1. Si (silicon), Pt_{Si} center, charge +1, spin 1/2, about C3v symmetry, nucleus: Si with 4 Si at 2.35 to 2.36 Å, 3.8 Å from the atom with the most spin, mean of 3 alike: r2SCAN on HSE06 geometries net unpaired spin inside the atomic Voronoi polyhedron 0.029 electrons